Within PET-OMAD-S (machine-learned potential), a (100)-oriented surface of Cu5GaAl2 (space group I4/mmm) (6.3 Å thin film) is found to have a surface formation energy of 1.05 J/m².

A (11-20)-oriented surface of pilsenite (Bi4Te3) (space group R-3m) (9.0 Å thin film) was studied in r²SCAN (remark: doubtful: it includes the strain energy of another functional's geometry), where its surface formation energy equals 0.42 J/m².

Within HSE06, the (10-10) surface of Mg2Eu (space group P63/mmc) (5.4 Å film) (remark: doubtful: it includes the strain energy of another functional's geometry) is found to have a surface formation energy of 0.60 J/m².

Within PBEsol, a (11-20)-oriented surface of YGaGe (space group P3m1) (8.2 Å thin film) (remark: doubtful: the cells may differ in a second way, such as a distortion that only some of them made, so their differences needn't come from the stated change) is found to have a surface formation energy of 0.96 J/m².

A (10-10)-oriented surface of ordered Ta1.5Nb1.5Pt (space group R32) (4.2 Å thin film) was studied in PBEsol, where its surface formation energy equals 2.83 J/m².

The (010) surface of AgGaS2 (space group Pna21) (4.0 Å film) was studied in LDA (remark: doubtful: it includes the strain energy of another functional's geometry), where its surface formation energy equals 0.46 J/m².

A (100)-oriented surface of NiAgZn4 (space group C2/m) (4.3 Å thin film) was studied in r²SCAN, where its surface formation energy equals 1.15 J/m².

Within HISS, the (10-10) surface of Mg3La3Ir2Au (space group P-62m) (19.6 Å film) (remark: doubtful: it includes the strain energy of another functional's geometry) is found to have a surface formation energy of 0.90 J/m².

Within PBEsol, a (100)-oriented surface of IrAgGe2 (space group Pmn2_1) (3.7 Å thin film) is found to have a surface formation energy of 1.07 J/m².

Within WC, a (010)-oriented surface of TiAg2Cu3Al4 (space group Cm) (6.2 Å thin film) (remark: doubtful: it includes the strain energy of another functional's geometry) is found to have a surface formation energy of 1.37 J/m².

A (010)-oriented surface of Ag2Te2S (space group C2/m) (8.5 Å thin film) was studied in HSE06 (remark: doubtful: it includes the strain energy of another functional's geometry), where its surface formation energy equals 0.23 J/m².

A (001)-oriented surface of SrMg4Ag2 (space group P4_2/mnm) (9.1 Å thin film) was studied in r²SCAN, where its surface formation energy equals 0.81 J/m².

The (110) surface of MgSc2Hf (space group P4/mmm) (9.0 Å film) was studied in r²SCAN, where its surface formation energy equals 1.28 J/m².

A (110)-oriented surface of Mg3La4Co2 (space group P2/m) (9.9 Å thin film) was studied in HSE06 (remark: doubtful: it includes the strain energy of another functional's geometry), where its surface formation energy equals 0.85 J/m².

The (0001) surface of Ca2Mg4Zn (space group R-3m) (14.8 Å film) was studied in vdW-DF2, where its surface formation energy equals 0.44 J/m².

Within HSE06, the (110) surface of TiPt2Cu (space group P4/mmm) (11.4 Å film) (remark: doubtful: it includes the strain energy of another functional's geometry) is found to have a surface formation energy of 1.53 J/m².

A (010)-oriented surface of Ca2In (space group Pnma) (10.6 Å thin film) was studied in PBEsol, where its surface formation energy equals 0.73 J/m².

Within PBEsol, the (100) surface of GaAlSb2 (space group Pmn21) (13.0 Å film) is found to have a surface formation energy of 0.52 J/m².

Within PET-OMAD-S (machine-learned potential), a (100)-oriented surface of Au2Ag (space group Cmcm) (4.1 Å thin film) is found to have a surface formation energy of 1.21 J/m².

A (11-20)-oriented surface of MnFe3Ni (space group R3m) (6.1 Å thin film) was studied in PET-OMat-S (machine-learned potential), where its surface formation energy equals 2.51 J/m².

Within OFR2, a (010)-oriented surface of Y2Rh2Zn (space group Immm) (11.6 Å thin film) (remark: doubtful: it includes the strain energy of another functional's geometry) is found to have a surface formation energy of 1.54 J/m².

A (010)-oriented surface of Ti3MoCo2Si3 (space group Amm2) (21.5 Å thin film) was studied in SevenNet-l3i5 (machine-learned potential), where its surface formation energy equals 2.23 J/m².

The (110) surface of Y2ZrSb3 (space group I4/mmm) (12.0 Å film) was studied in SOGGA (remark: doubtful: it includes the strain energy of another functional's geometry), where its surface formation energy equals 0.64 J/m².

Within r²SCAN, a (111)-oriented surface of Ti2Co6B (space group Fm-3m) (16.7 Å thin film) (remark: doubtful) is found to have a surface formation energy of 2.67 J/m².